Computed values

* half-Heusler TiRhSb (space group F-43m, no. 216): r²SCAN crystal density 7.96 g/cm^3, formation energy ΔEcp relative to the most competing phases -278 meV per atom, atomisation energy per atom 5.16 eV per atom
* Mn3CN (space group Cmcm, no. 63): r²SCAN crystal density 6.03 g/cm^3, atomisation energy per atom 4.67 eV per atom, D(EF) 0.355 per eV per atom
* Rb2HfF6 (space group P-3m1): r2SCAN+rVV10 crystal density 5.17 g/cm^3, formation energy ΔEcp relative to the most competing phases 6 meV per atom, atomisation energy per atom 5.26 eV per atom
* NaMn2ScO4 (space group Cmmm, no. 65): r2SCAN+U crystal density 4.48 g/cm^3
* CsBaBiO4 (space group I4mm, no. 107): r²SCAN crystal density 6.94 g/cm^3, formation energy ΔEcp relative to the most competing phases 10 meV per atom, atomisation energy per atom 4.12 eV per atom
* HfIr2Be3 (space group P6/mmm, no. 191): GGA-PBE crystal density 12.51 g/cm^3, formation energy ΔEcp relative to the most competing phases 60 meV per atom, atomisation energy per atom 5.93 eV per atom, D(EF) 0.84 per eV per atom
* Na2CdO2 (space group Iba2, no. 45): r²SCAN crystal density 4.24 g/cm^3, formation energy ΔEcp relative to the most competing phases 48 meV per atom, atomisation energy per atom 3.08 eV per atom
* LiAlSi2N4 (space group Pc, no. 7): GGA-PBE crystal density 3.06 g/cm^3, atomisation energy per atom 5.59 eV per atom
* α-manganese monoarsenide (space group P63/mmc, no. 194): r²SCAN crystal density 6.21 g/cm^3, atomisation energy per atom 3.50 eV per atom, D(EF) 0.397 per eV per atom [expt.: density 6.3 g/cm³]
* Li5GaS4 (space group P21/m, no. 11): GGA-PBE crystal density 2.27 g/cm^3, formation energy ΔEcp relative to the most competing phases 19 meV per atom, atomisation energy per atom 3.50 eV per atom
* CuMnF4 (space group C2/m, no. 12): r2SCAN+U crystal density 4.67 g/cm^3
* Ir3Sn3Si4 (space group Im-3m, no. 229): GGA-PBE crystal density 9.84 g/cm^3, atomisation energy per atom 5.31 eV per atom, D(EF) 0.26 per eV per atom
* Bi2Te3 (bismuth(III) telluride) (space group C2/m, no. 12): r2SCAN+rVV10 crystal density 7.68 g/cm^3, formation energy ΔEcp relative to the most competing phases 66 meV per atom, atomisation energy per atom 2.72 eV per atom [expt.: Bi2Te3 (R-3m): cohesive energy 2.34 eV per atom (heats of formation); Bi2Te3 (tetradymite, R-3m): density 7.7 g/cm³]
* Pb2HgF6 (space group I4/mmm): r2SCAN+rVV10 crystal density 9.00 g/cm^3, atomisation energy per atom 3.63 eV per atom
* 1T-Sc2CCl2 (space group P-3m1, no. 164): r2SCAN+rVV10 crystal density 3.18 g/cm^3, formation energy ΔEcp relative to the most competing phases -59 meV per atom, atomisation energy per atom 5.63 eV per atom
* Na2CdGe2S6 (space group Fdd2, no. 43): r2SCAN+rVV10 crystal density 3.12 g/cm^3, formation energy ΔEcp relative to the most competing phases 4 meV per atom, atomisation energy per atom 3.55 eV per atom [expt.: Na2CdGe2S6 (monoclinic, Cc): density 3.121 g/cm³ (calculated from X-ray cell)]
* AlCrVO7 (space group P-1, no. 2), without spin polarization: r²SCAN crystal density 3.16 g/cm^3, atomisation energy per atom 5.50 eV per atom
* ilmenite cobalt metatitanate: r2SCAN+U crystal density 4.97 g/cm^3, formation energy ΔEcp relative to the most competing phases -5 meV per atom [expt.: density 4.986 g/cm³ (ilmenite type, 298 K, X-ray diffraction)]
* BaZrS3 (space group Cmc21): r²SCAN crystal density 4.13 g/cm^3, formation energy ΔEcp relative to the most competing phases 77 meV per atom, atomisation energy per atom 5.37 eV per atom
* SrMgSnF6 (space group Cmc21, no. 36): r2SCAN+rVV10 crystal density 4.02 g/cm^3, atomisation energy per atom 4.90 eV per atom
* CuPtSbSe3 (space group P21, no. 4): r²SCAN crystal density 8.28 g/cm^3, formation energy ΔEcp relative to the most competing phases 78 meV per atom, atomisation energy per atom 3.56 eV per atom, D(EF) 0.20 per eV per atom
* VOClF (space group Cc): r2SCAN+U crystal density 3.29 g/cm^3, formation energy ΔEcp relative to the most competing phases 116 meV per atom
* Zr2BSe (space group R-3m, no. 166), without spin polarization: r²SCAN crystal density 6.41 g/cm^3, atomisation energy per atom 6.23 eV per atom, D(EF) 0.32 per eV per atom
* KMnFeAs2 (space group P42/mmc, no. 131): r²SCAN crystal density 4.37 g/cm^3, atomisation energy per atom 3.41 eV per atom, D(EF) 0.144 per eV per atom
* Rb2WSe4 (rubidium tetraselenotungstate) (space group Pnma, no. 62): r2SCAN+rVV10 crystal density 4.83 g/cm^3, formation energy ΔEcp relative to the most competing phases -80 meV per atom, atomisation energy per atom 3.96 eV per atom
* ThRhAs (space group Pnma, no. 62): GGA-PBE crystal density 10.80 g/cm^3, formation energy ΔEcp relative to the most competing phases -116 meV per atom, atomisation energy per atom 6.17 eV per atom, D(EF) 0.21 per eV per atom
* KB(OH)4 (space group I4cm, no. 108): r2SCAN+rVV10 crystal density 2.13 g/cm^3, formation energy ΔEcp relative to the most competing phases 14 meV per atom, atomisation energy per atom 4.46 eV per atom
* NaMg2InSe4 (space group R-3m, no. 166): r2SCAN+rVV10 crystal density 4.20 g/cm^3, formation energy ΔEcp relative to the most competing phases 28 meV per atom, atomisation energy per atom 3.49 eV per atom
* RbReN2 (space group Cmce, no. 64): r²SCAN crystal density 6.28 g/cm^3, atomisation energy per atom 4.79 eV per atom, D(EF) 0.16 per eV per atom
* Cu2TaNbSe4 (space group P3m1, no. 156): r2SCAN+rVV10 crystal density 8.03 g/cm^3, formation energy ΔEcp relative to the most competing phases 79 meV per atom, atomisation energy per atom 4.93 eV per atom
* CaMn2N2 (space group I4/mmm, no. 139): r²SCAN crystal density 4.72 g/cm^3, formation energy ΔEcp relative to the most competing phases 199 meV per atom, atomisation energy per atom 4.22 eV per atom
* BiCu3S3 (space group R-3): r²SCAN crystal density 6.34 g/cm^3, formation energy ΔEcp relative to the most competing phases 57 meV per atom, atomisation energy per atom 3.51 eV per atom [expt.: BiCu3S3 (phase not stated): density 5.9 g/cm³ (synthetic, fused; specific gravity)]